PtNiSi2 in No. 31, +1% strain applied along the [010] axis | SevenNet-0 (machine-learned potential) | E(ε) − E(0): 0.395 meV atom⁻¹ | uniaxial stress (tension positive): 0.921 GPa
ScIn2GaN4 in No. 156, biaxially strained by +1.2% in the (0001) plane | CHGNet 0.3.0 (machine-learned potential) | E(ε) − E(0): 1.856 meV atom⁻¹ | average in-plane stress (σxx + σyy)/2 (tensile > 0): 1.678 GPa
ordered Sn0.5Si0.125Ge0.375 in No. 8, biaxially strained by -3% in the (001) plane | PET-OMAD-S (machine-learned potential) | E(ε) − E(0): 14.15 meV atom⁻¹ | average in-plane stress (σxx + σyy)/2 (tensile > 0): -2.766 GPa
HfTiGe2Si2 in C2, -0.8% uniaxial strain along [001] | SevenNet-0 (machine-learned potential) | E(ε) − E(0): 0.577 meV atom⁻¹ | uniaxial stress (tension positive): -1.438 GPa
Ga3PAs2 in No. 8, -2.4% strain applied along the [001] axis | GFN1-xTB (tight binding) | E(ε) − E(0): 3.083 meV atom⁻¹ | uniaxial stress (tension positive): -1.762 GPa
ordered Zr0.5Ti0.5O2 in No. 65, under biaxial strain of +1.6% in the (100) plane, other dimensions fixed | DFT-PBEsol | E(ε) − E(0): 9.530 meV atom⁻¹ | average in-plane stress (σxx + σyy)/2 (tensile > 0): 8.437 GPa
VCuO4 in No. 74, +3% strain along the [001] axis, no transverse cell relaxation | PET-OMat-S (machine-learned potential) | E(ε) − E(0): 1.123 meV atom⁻¹ | uniaxial stress (tension positive): 0.927 GPa
CsRbBi2F8 in No. 10, biaxially strained by -1% in the (010) plane | CHGNet 0.3.0 (machine-learned potential) | E(ε) − E(0): 0.701 meV atom⁻¹ | average in-plane stress (σxx + σyy)/2 (tensile > 0): -0.598 GPa
KAs4O6I in No. 191, under biaxial strain of +1.5% in the (0001) plane, other dimensions fixed | PET-OMat-S (machine-learned potential) | E(ε) − E(0): 4.496 meV atom⁻¹ | average in-plane stress (σxx + σyy)/2 (tensile > 0): 2.319 GPa
Ba3TiO5 in I4/mcm, -1% biaxial strain in the (110) plane | DFT-PBE | E(ε) − E(0): 1.570 meV atom⁻¹ | average in-plane stress (σxx + σyy)/2 (tensile > 0): -1.266 GPa
cubic Ag2O in No. 224, under biaxial strain of +1.6% in the (001) plane, other dimensions fixed | DFT-PBEsol | E(ε) − E(0): 4.193 meV atom⁻¹ | average in-plane stress (σxx + σyy)/2 (tensile > 0): 2.596 GPa
Cu2InGaSe4 in I-4, +1.5% biaxial strain in the (001) plane | CHGNet 0.3.0 (machine-learned potential) | E(ε) − E(0): 0.896 meV atom⁻¹ | average in-plane stress (σxx + σyy)/2 (tensile > 0): 0.438 GPa
Sc2InGa2N5 in R-3m, +2.25% biaxial strain in the (0001) plane, other dimensions held | DFT-PBE | E(ε) − E(0): 15.97 meV atom⁻¹ | average in-plane stress (σxx + σyy)/2 (tensile > 0): 9.882 GPa
LiBaBi in No. 189, +1% strain applied along the [0001] axis | DFT-PBE | E(ε) − E(0): 0.375 meV atom⁻¹ | uniaxial stress (tension positive): 0.422 GPa
ordered NbAs0.5P0.5 in No. 44, -0.75% strain applied along the [001] axis | DFT-PBEsol | E(ε) − E(0): 0.589 meV atom⁻¹ | uniaxial stress (tension positive): -1.444 GPa
NiAg2Al5 in No. 25, biaxially strained by -1.2% in the (001) plane | EAM (force field) (remark: doubtful: it relaxed to a cell whose proportions differ from the given one's by over 8%) | E(ε) − E(0): 2.288 meV atom⁻¹ | average in-plane stress (σxx + σyy)/2 (tensile > 0): -1.831 GPa
orthorhombic La2TiO5, biaxially strained by -1% in the (010) plane | SevenNet-0 (machine-learned potential) | E(ε) − E(0): 1.637 meV atom⁻¹ | average in-plane stress (σxx + σyy)/2 (tensile > 0): -1.686 GPa
WMo2 in No. 69, +2% strain along the [010] axis, no transverse cell relaxation | MACE-MPA-0 (machine-learned potential) | E(ε) − E(0): 9.065 meV atom⁻¹ | uniaxial stress (tension positive): 8.880 GPa
InGa3P3As in No. 8, biaxially strained by -3% in the (001) plane | PET-OMat-S (machine-learned potential) | E(ε) − E(0): 16.67 meV atom⁻¹ | average in-plane stress (σxx + σyy)/2 (tensile > 0): -4.038 GPa
Na5LiF6 in C2/m, -0.5% uniaxial strain along [100] | DFT-PBEsol | E(ε) − E(0): 0.074 meV atom⁻¹ | uniaxial stress (tension positive): -0.414 GPa
monoclinic Na2CO3, under biaxial strain of +2.4% in the (001) plane, other dimensions fixed | DFT-PBE | E(ε) − E(0): 4.739 meV atom⁻¹ | average in-plane stress (σxx + σyy)/2 (tensile > 0): 2.857 GPa
TaNb2VO10 in No. 6, +2.4% strain along the [010] axis, no transverse cell relaxation | PET-OMat-S+D3(BJ) (machine-learned potential) | E(ε) − E(0): 6.967 meV atom⁻¹ | uniaxial stress (tension positive): 6.578 GPa
HfWO5 in No. 6, -1.2% strain applied along the [001] axis | PET-OMAD-S (machine-learned potential) | E(ε) − E(0): 0.495 meV atom⁻¹ | uniaxial stress (tension positive): -0.909 GPa
ordered HgSe0.25Te0.75 in No. 215, -3.6% strain along the [111] axis, no transverse cell relaxation | DFT-PBE | E(ε) − E(0): 8.498 meV atom⁻¹ | uniaxial stress (tension positive): -2.144 GPa